Computed values

[GGA-PBEsol] zinc tin selenide (ZnSnSe) in P3m1, #156: C13 = 46.52 GPa, C33 = 94.30 GPa, C44 = 32.53 GPa, VRH Poisson's ratio = 0.304, longitudinal acoustic velocity (polycrystalline average) = 3.734 km s⁻¹, polycrystalline shear wave velocity = 1.980 km s⁻¹